Computed values

crystal	space group	theory	enthalpy of formation [eV per atom]
SrGeF	R-3m	r2SCAN	-2.38
LaTi2B2	I4/mmm	r2SCAN	-0.20